First-principles data

monoclinic Bi₃As₅Te₆ (Pm, No. 6)
functional: DFT (r2SCAN)
energy of mixing ΔE_mix (reference states: Bi₄Te₃ and As₄Te₃, both in space group R3̄m): 11.84 meV per atom